Simulation summary

Q: What does HSE06+D3(BJ) give for BiSF (P6₃mc) (lattice fixed to that of BiSeF)?
A: The calculated bandgap energy is 2.3 eV.

Task: estimate the SevenNet-0 (machine-learned potential) result for In₂AgNi₂Cu₃ (R3m).
Answer: cell volume per atom 15 Å³/atom

Q: What does PET-OMat-S (machine-learned potential) give for CuTlBrI (P3m1)?
A: The cell volume per atom is 37 Å³/atom.

Task: estimate the DFT (r2SCAN) result for AlSc₆N₇ (I4/mmm) (at a pressure of 3 GPa).
Answer: cell volume per atom 11 Å³/atom

Task: estimate the DFT (PBEsol) result for Na2H4InO4I (P4/nmm).
Answer: conduction-band effective mass 0.37 mₑ

Q: What does DFT (r2SCAN) give for IrCrCaGe₂ (I-4m2)?
A: The cell volume per atom is 18 Å³/atom.

Task: estimate the DFT (r2SCAN) result for Ag₃Hf (P4/nmm).
Answer: E_f 0.0 eV/atom

Q: What does DFT (r2SCAN) give for TiSn₂O₄ (P4₂/mbc) ([110] axis strained uniaxially by +1.5%)?
A: The reciprocal of the direction-averaged inverse hole effective mass is 0.902 mₑ, the energy relative to the unstrained structure is 1.067 meV atom⁻¹ and the tension-positive uniaxial stress is 1.709 GPa.